Computed values

At the r2SCAN level, TiNiZnAl (space group No. 216) shows a Ti-3d N(EF) per eV per Ti atom of 0.90, a Ni-3d N(EF) per eV per Ni atom of 0.48, a Zn-3d N(EF) per eV per Zn atom of 0.009 and an Al-3p N(EF) per eV per Al atom of 0.18.